Formula; Symmetry; System; Method; Formation energy [eV/atom]
SrCa2F6; No. 164; -; r2SCAN0; -4.32
KBaW2O3N3; No. 36; -; DFT (r2SCAN); -1.65
ScFe4Al8; No. 139; -; DFT (r2SCAN); -0.37
chalcopyrite BeSiAs2; -; -; r2SCANh; -0.31
Sr2LuTaO6; P21/c; -; hybrid DFT (HSE06); -3.29
CaLu2HfO6; Pmn21; no spin; DFT (r2SCAN); -3.61
ordered Ba0.5Sr0.5InSn; No. 194; -; DFT (r2SCAN); -0.65
Cs2SnSiTe4; I-42m; -; r2SCAN+rVV10; -0.66
RuIrZn2; No. 225; -; DFT (r2SCAN); -0.03
K3Ti2F9; No. 150; -; r2SCAN+U; -3.43
Na2BN2; No. 71; -; DFT (r2SCAN); -0.36
ordered IrGe0.25Si0.75; No. 6; -; DFT (r2SCAN); -0.62